We ran r2SCAN meta-GGA on CuGeI3Sb (P-3m1) and found that its theoretical bandgap energy is 1.41 eV.

When Cu5In17Se28 (P1) is calculated with r²SCAN+rVV10, the cell volume per atom is 26.2 A^3/atom.